DFT-r2SCAN run on orthorhombic BaNbO2N in Pmc2_1 finished: electronic permittivity = 5.81, lowest optical vibration at Γ = 87 cm⁻¹, highest vibration at Γ, with the longitudinal shift = 974 cm⁻¹
r2SCAN+rVV10 run on Ac4InTe3 in Pm-3m finished: formation energy = -1.51 eV per atom
MS2 run on monoclinic SrYAlTiO6 in Pc finished: volume = 10.9 Å³ per atom
DFT-r2SCAN run on orthorhombic LiGe in Cmcm finished: formation energy = -0.24 eV per atom
DFT-PBEsol run on cubic Tb3Al in Pm-3m (remark: 4f moments left out) finished: magnetic moment = 0.00 μB per atom
DFT-HSE06 run on Ba2MgB6O12 in R-3 finished: formation energy = -2.76 eV per atom
DFT-r2SCAN run on CuGa2 in Fm-3m, spin-orbit: if heavy finished: phonon-limited resistivity at 300 K along the best direction in r2SCAN, with any correction for spin-orbit coupling = 6.17 μΩ cm, ratio of the highest to the lowest resistivity by direction in r2SCAN, with any correction for spin-orbit coupling = 1.00, phonon-limited resistivity at 77 K by Ziman's formula in r2SCAN, with any correction for spin-orbit coupling = 1.09 μΩ cm, rise of the phonon-limited resistivity with temperature at 300 K in r2SCAN, with any correction for spin-orbit coupling = 0.354 % per K, Drude lifetime of the electrons at 300 K in r2SCAN, with any correction for spin-orbit coupling = 9.5 fs, plasma energy in r2SCAN, with any correction for spin-orbit coupling = 9.13 eV
Meep, on r2SCAN run on Mo4Al3Ge5 in P1, gap: HSE06 finished: mask's difference in best focus between two pitches = 6.9 nm, contrast of the mask's dense lines = 91.6 %
HSE06+D3 run on monoclinic AuAlSnTe4 in C2 finished: volume = 30.6 Å³ per atom
DFT-r2SCAN run on Co3TiO8 in Immm finished: shear modulus = 95 GPa, Young's modulus = 253 GPa
r2SCAN+rVV10 run on LaYSb2Te2 in P4mm finished: field gradient Vzz at Sb = -44.49 10²¹ V/m², asymmetry η of the gradient at Sb = 0.01, frequency of ¹²¹Sb's highest NQR line = 175.2 MHz
r2SCAN+rVV10 run on tetragonal ordered Ga2Ge0.5Si0.5Te in I-42m finished: volume = 25.8 Å³ per atom